r²SCAN on r²SCAN+rVV10 geometries run on hydroxylated (-111) surface of monoclinic ZrO2 (2.3 terminal OH/nm², 2.3 bridging OH/nm², 2.3 H2O/nm²), C atom (in C9H24HfN3; bonded to 2 H, N and C; one of 3 alike) of the adsorbed product of the step O-H* + Hf(NEtMe)4 → O-Hf(NEtMe)3* + HNEtMe, adsorbed at a surface density of 0.75 × 10¹⁴ per cm² (remark: the product may have lower forms) finished: Bader charge of C (ground state) = 0.39 e, Bader charge of C (with the core hole, counting its charge) = -0.73 e, adsorbate's gain of Bader electrons with the core hole (which overstates the charge transfer) = 0.15, range of the initial-state C 1s shifts over the like atoms (highest less lowest) = 0.20 eV